Simulation summary

[DFT (LDA)] orthorhombic Nb2S8TaW [No. 44], neutral vacant niobium site, 24-atom supercell: electronic density of states near the Fermi level (within about 0.4 eV) = 0.487 states/eV per atom
[HSE03] hexagonal BiK4Rb2Sb [No. 187], strontium substituting for rubidium (next to 3 Bi and 6 K), 25% Sr doping (remark: doubtful: the moment doesn't fit the electron count, so bands are partly filled on this k-mesh): calculated electronic gap between occupied and empty levels = 0.000 eV, M_tot per cell = 0.778 Bohr magnetons, highest spin moment of any atom = 0.066 Bohr magnetons
[DFT (r2SCAN)] TaFe2Pt [I-4m2], Co substituting for Fe (site 1 of 2), 1 in 18: electronic density of states near the Fermi level (within about 0.4 eV) = 0.608 states/eV per atom, spin polarization around the Fermi energy = -50.18 %, M_tot per cell = 36.76 Bohr magnetons, highest spin moment of any atom = 2.586 Bohr magnetons
[PET-OMAD-S (machine-learned potential)] orthorhombic Au4HgZn3Zr8 [No. 71]: formation energy = -0.41 eV per atom